First-principles data

Calculations on a neutral vacancy on the P sublattice (next to 1 Hf and 8 Ti) in ordered Hf<sub>0.5</sub>Ti<sub>1.5</sub>P (space group I4mm, #107) (30-atom cell, μ<sub>i</sub> = μ<sub>i</sub>(pure element)) with GGA-PBEsol yield an E<sub>f</sub> of 4.88 eV.
Calculations on Ni substituting for Mn (3-fold site) in Mn6B2Si (space group Immm) (1 in 24) with GGA-PBEsol (remark: doubtful) yield an a of 6.637 angstrom, a lattice parameter b of 6.736 angstrom, a lattice parameter c of 7.532 angstrom, an average distance from the dopant site to its 3 nearest neighbors of 2.106 angstrom and a relative variation of the volume per atom of 0.607 %.
With mBEEF, we obtain for a (110)-oriented surface of Y<sub>2</sub>CuGa (space group P4/mmm, #123) (film thickness 12.1 Å) (remark: doubtful: it includes the strain energy of another functional's geometry) a γ<sub>surf</sub> of 1.07 J m⁻².
With PBEsol+DMFT, we obtain for a neutral vacancy on the S sublattice in Mo<sub>2</sub>SSe<sub>2</sub>Te (space group P-6m2, #187) (36 atoms/cell) a highest long-lived on-site d-electron moment in the paramagnetic (PM) phase of 0.408 μB and a max. instantaneous d moment of 1.821 μB.
Calculations on Ir substituting for Pt in Fe<sub>2</sub>Pt (space group Fd-3m, #227) (1 of 8 replaced) with PBEsol+DMFT yield a highest long-lived on-site d-electron moment in the paramagnetic (PM) phase of 2.144 μB and a max. instantaneous d moment of 2.543 μB.
With r²SCAN, we obtain for Cu substituting for Rh (site 1 of 4) in Mg2Rh9Zn (space group P4/mmm) (1 in 36) an a of 3.838 angstrom, a lattice parameter c of 11.39 angstrom, an average distance from the dopant site to its 12 nearest neighbors of 2.660 angstrom and a relative variation of the volume per atom of -0.272 %.
With r²SCAN, we obtain for a neutral vacancy on the Ca sublattice in Sr<sub>2</sub>CaIr (space group Pnma, #62) (32 atoms/cell) an average outward displacement of the defect's nearest neighbors of 0.141 angstrom and a displacement d<sub>max</sub> of the most displaced host atom of 0.339 angstrom.
With GGA-PBEsol, we obtain for Y<sub>3</sub>PdZn<sub>3</sub>Ge<sub>2</sub> (space group P-62m, #189) a min. optical phonon freq. at Γ (imag. as negative) of 99.09 cm-1.